Computed values

| Crystal | Method | Work of separation [J/m²] | Shortest distance across [Å] | Interface dipole [eV] |
|---|---|---|---|---|
| R-3m KErS2(10-11)/R-3m Bi2Te2S(0001) stack | r2SCAN+rVV10 | 0.22 | 3.31 | -0.65 |